MgZn7O8 (Pm), -0.5% uniaxial strain along [001] by DFT-PBE → length of lattice vector a 5.285 Å, lattice constant b 3.293 Å, length of lattice vector c 11.30 Å, ρ 5.151 g/cm3, mean distance to the closest neighbouring atom 1.994 Å, minimum first-shell distance around O 1.980 Å
ZnSnO₂ (P4/nmm, tetragonal) by rev-vdW-DF2 → formation energy per atom -1.30 eV per atom